According to r²SCAN+rVV10, SiGeO4 (C2/c) has a ΔE_mix vs. C2/c SiO2 and C2/c GeO2 of 13.37 meV atom⁻¹.